DFT results

Hg2 I1 Na1 S1 [P4/mmm] was studied in PBE, where its mass per unit volume equals 6.093 g/cm^3, its average nearest-neighbor distance equals 2.907 Å, its a equals 5.308 Å, its length of lattice vector c equals 5.641 Å, its average distance from Na to its 2 nearest neighbors equals 2.821 Å and its average distance from Hg to its 2 nearest neighbors equals 2.654 Å. Zn4TeSe3 [P-43m] was studied in PBEsol, where its mass per unit volume equals 5.469 g/cm^3, its average nearest-neighbor distance equals 2.476 Å, its a equals 5.750 Å, its average distance from Te to its 4 nearest neighbors equals 2.578 Å and its average distance from Se to its 4 nearest neighbors equals 2.462 Å.